Simulation summary

hybrid DFT (HSE06) run on α-quartz SiO2, Sb-for-Si substitution, charge 0, spin 1/2, about C1 symmetry, nucleus: Si with 4 O at 1.60 to 1.63 Å, 3.08 Å from the atom with the most spin finished: spin-up minus spin-down electron count in the atom's Voronoi cell = 0.000 electrons, Ns↑ − Ns↓ in the atom's PAW sphere = -0.001 electrons, spin-up minus spin-down p occupation in the atom's PAW sphere = -0.002 electrons, Nd↑ − Nd↓ in the atom's PAW sphere = 0.001 electrons
DFT (LDA) run on tetragonal (P42/nmc) Hf0.5Zr0.5O2 with La on 12.5% of the cation sites and compensating vacancies on 3.12% of the O sites, clamped to the polar phase's (111) plane at 0% biaxial strain, in its own lowest orientation, one quasi-random Hf14Zr14La4O62 cell (remark: not checked against measurements; the tetragonal cell is distorted, and is tetragonal only on average) finished: calculated energy band gap (counting any defect levels) = 3.86 eV